Calculated properties

[rSCAN] wurtzite GeC (P63mc, No. 186) (remark: doubtful: it includes the strain energy of another functional's geometry): formation energy per atom = 0.3 eV/atom
[MACE-MPA-0 (machine-learned potential)] PtHgSb3 (I4mm, No. 107) (remark: doubtful: it includes the strain energy of another functional's geometry): formation energy per atom = 0.1 eV/atom
[DFT (PBE)] Ba2ZrTiO6 (P4/mmm, No. 123), initialized in the P4/mmm phase: formation energy per atom = -3.2 eV/atom
[optB86b-vdW] Os4GeSi3 (R3, No. 146) (remark: doubtful: it includes the strain energy of another functional's geometry): formation energy per atom = -0.2 eV/atom
[DFT (LDA)] Ti2Pt2SSe7 (P3m1, No. 156) (remark: doubtful: it includes the strain energy of another functional's geometry): formation energy per atom = -0.8 eV/atom
[DFT (PBEsol)] TaNb2C3 (C2/m, No. 12), C2/m ordering, 44% unlike pairs: formation energy per atom = -0.6 eV/atom
[DFT (LDA)] Cu2NCl (C2, No. 5): formation energy per atom = 0.1 eV/atom
[PET-MAD-S 1.6 (machine-learned potential)] ScAg2Mg (Fm-3m, No. 225): formation energy per atom = -0.3 eV/atom